| Crystal | Symmetry | System | Functional | Result |
|---|---|---|---|---|
| VNi3Ir | Cm | 193Ir Mössbauer spectrum | r2SCAN meta-GGA | quadrupole splitting (QS) at the Ir site -1.60 mm/s; iridium electric field gradient (V_zz) -10.4 ×10²¹ V/m²; Ir quadrupolar asymmetry parameter η_Q 0.11 |
| Rb8Au2HgO | P-1 | gold-197 Mössbauer spectra | r2SCAN meta-GGA | quadrupole splitting (QS) at the Au site -1.46 mm/s; gold electric field gradient (V_zz) -13.6 ×10²¹ V/m²; Au quadrupolar asymmetry parameter η_Q 0.24 |
| Ca3Au | Pnma | gold-197 Mössbauer spectra | r2SCAN meta-GGA | quadrupole splitting (QS) at the Au site 1.48 mm/s; gold electric field gradient (V_zz) 12.8 ×10²¹ V/m²; Au quadrupolar asymmetry parameter η_Q 0.76 |
| La8Ir3PdTe4 | R-3m | iridium-193 Mössbauer spectra | r2SCAN+rVV10 | quadrupole splitting (QS) at the Ir site -1.32 mm/s; iridium electric field gradient (V_zz) -8.46 ×10²¹ V/m²; Ir quadrupolar asymmetry parameter η_Q 0.27 |